Calculated properties

r2SCAN0 run on praseodymium calcium oxyborate [Cm] (remark: of the electrons alone, at long wavelengths) finished: refractive index = 1.68, birefringence = 0.0284